crystal	system	functional	remark	result
α-cristobalite SiO2(101) with 4.9 single silanols per nm²	reaction O-AlMeCl* + OH → O-AlCl(CH2)* + H2O (hydrogen abstraction by a radical; following O-H* + AlMe2Cl → O-AlMeCl* + CH4; the grafted Al is bonded to one O and one OH of the surface), 1.63 nm² cell	rev-vdW-DF2//r2SCAN+rVV10	not checked against measurements	net energy change from isolated reactants to isolated products -0.86 eV; pre-desorption reaction energy E_rxn (vs. separated reactants) -1.21 eV; desorption energy E_des of the gaseous product 0.36 eV
Ru(0001), with a quarter layer of O in hcp hollows (2×2)	band of the bend of CH bonded to two C and Pt (the 7th highest in wavenumber of 7 such; 2 modes per cell) at the reacting site after the step Pt(MeCp)Me3 → Pt(MeCp)Me2* + Me*, 1.0 nm² cell	r2SCAN+rVV10	such values missed their lab check in r2SCAN+rVV10; the product may have lower forms	intensity-weighted band center in the harmonic approximation 795 cm^-1; ω_harm (D in place of H) 610 cm^-1
beta-Ga2O3	Sn(Ga)-V(Ga) complex, charge 0, spin 1, on the Ga site with 4 O at a mean 1.84 Å and the Ga site with 4 O at a mean 1.84 Å, about C2h symmetry, nucleus: Ga with 4 O at 1.82 to 1.86 Å, 4.28 Å from the atom with the most spin, mean of 2 alike	HSE	the isotropic part lacks core polarization	Fermi contact term for ⁶⁹Ga -2.10 MHz; axial hyperfine coupling constant b of ⁶⁹Ga (with A∥ = a + 2b) 0.13 MHz
the gas-phase ligand exchange HfHF3 + SiH4 → HfH2F2 + SiH3F	-	PBE0-D3(BJ)//ωB97X-D3(BJ)	not checked against measurements; the saddle lies below the separated products	activation enthalpy ΔH‡ at 298 K for the singlet pathway from isolated reactants 91.7 kJ/mol